Computed values

amorphous oxide with a metal composition of In:Ga:Zn = 1:3:2, O atom (bonded to 1 Ga and 2 Zn; 3.18 Å from the defect) at an O vacancy holding one H (charge -1; as H on metal; the missing O was bonded to 3 Ga; nearest metals Ga at 1.4 Å, In at 2.1 Å, Zn at 2.4 Å, Ga at 3.3 Å and Ga at 3.4 Å) | HSE06 on r2SCAN geometries (remark: such values missed their lab check; a learned potential made the glass; metals trap two of the electrons, and in HSE06 such forms are almost never as stable as charge +1) | NQCC C_Q for ¹⁷O 5.93 MHz
amorphous InGaZnO4, O atom (bonded to 3 In and 1 Zn; 3.51 Å from the defect) at an O vacancy (charge 0; the missing O was bonded to 2 In and 1 Zn; nearest metals In at 1.8 Å, In at 1.8 Å, Zn at 2.9 Å, Zn at 3.4 Å and Ga at 3.6 Å) | r2SCAN meta-GGA (remark: such values missed their lab check; a learned potential made the glass) | NQCC C_Q for ¹⁷O 1.11 MHz | electric-field-gradient (EFG) asymmetry η 0.40
amorphous ternary oxide containing gallium and zinc in a mole ratio of 1 to 5, O atom (bonded to 4 Zn; 2.77 Å from the defect) at interstitial H (charge -1; as H on metal; nearest metals Zn at 1.6 Å, Zn at 1.7 Å, Zn at 3.2 Å, Zn at 3.2 Å and Zn at 3.2 Å) | HSE06 on r2SCAN geometries (remark: such values missed their lab check; a learned potential made the glass; usually not the lowest form at this charge) | NQCC C_Q for ¹⁷O 1.79 MHz
amorphous In-Ga-Zn oxide (In:Ga:Zn = 2:1:1), O atom (bonded to 2 In, 1 Ga and 1 Zn; to 2 In and 1 Ga without the defect; 3.91 Å from the defect) at an O vacancy (charge +2; the missing O was bonded to 3 In and 1 Zn; nearest metals In at 2.2 Å, In at 2.6 Å, Zn at 2.7 Å, In at 2.7 Å and In at 3.3 Å) | r2SCAN meta-GGA (remark: such values missed their lab check; a learned potential made the glass; includes a lasting rearrangement of the glass) | NQCC C_Q for ¹⁷O 4.52 MHz | electric-field-gradient (EFG) asymmetry η 0.63
amorphous oxide with a metal composition of In:Ga:Zn = 2:1:3, O atom (bonded to 1 In, 1 Ga and 1 Zn; 3.99 Å from the defect) at an O vacancy holding two H (charge 0; as two H on metals; the missing O was bonded to 1 In and 2 Zn; nearest metals Zn at 2.2 Å, In at 2.2 Å, Zn at 2.4 Å, In at 2.9 Å and Zn at 3.2 Å) | LAK on r2SCAN geometries (remark: such values missed their lab check; a learned potential made the glass) | NQCC C_Q for ¹⁷O -2.41 MHz
amorphous In-Ga-Zn oxide (In:Ga:Zn = 4:1:1), O atom (bonded to 3 In and 1 Ga; 2.86 Å from the defect) at an O vacancy holding one H (charge -1; as H on metal; the missing O was bonded to 3 In and 1 Ga; nearest metals In at 1.6 Å, In at 1.7 Å, In at 2.5 Å, In at 3.3 Å and In at 3.4 Å) | HSE06 on r2SCAN geometries (remark: such values missed their lab check; a learned potential made the glass; it may ionize in a larger cell; metals trap two of the electrons, and in HSE06 such forms are almost never as stable as charge +1) | NQCC C_Q for ¹⁷O 2.49 MHz
amorphous ternary oxide containing gallium and zinc in a mole ratio of 2 to 1, O atom (bonded to 2 Ga and 1 Zn; 2.45 Å from the defect) at interstitial H (charge -1; as a hydroxyl; nearest metals Ga at 2.4 Å, Ga at 2.4 Å, Ga at 2.5 Å, Ga at 2.5 Å and Ga at 2.6 Å) | LAK on r2SCAN geometries (remark: such values missed their lab check; a learned potential made the glass; metals trap two of the electrons, and in HSE06 such forms are almost never as stable as charge +1) | NQCC C_Q for ¹⁷O 5.48 MHz
amorphous oxide with a metal composition of In:Ga:Zn = 1:2:1, O atom (bonded to 1 In and 2 Ga; 3.64 Å from the defect) (the higher in coupling of 2 such) at interstitial H (charge -1; as a hydroxyl; nearest metals Ga at 2.5 Å, Ga at 2.6 Å, Zn at 2.6 Å, In at 2.8 Å and Ga at 2.8 Å) | HSE06 on r2SCAN geometries (remark: such values missed their lab check; a learned potential made the glass; it may ionize in a larger cell; metals trap two of the electrons, and in HSE06 such forms are almost never as stable as charge +1) | NQCC C_Q for ¹⁷O 5.53 MHz
amorphous In-Ga-Zn oxide (In:Ga:Zn = 1:3:6), O atom (bonded to 1 In, 1 Ga and 1 Zn at 1.80 to 2.06 Å), defect-free, quenched sample 3 | r2SCAN meta-GGA (remark: such values missed their lab check; a learned potential made the glass) | NQCC C_Q for ¹⁷O 4.39 MHz | electric-field-gradient (EFG) asymmetry η 0.34